First-principles data

MnNi₂Cu(100) slab (I4/mmm), thickness t = 7.2 Å / DFT (r2SCAN) / work function 4.49 eV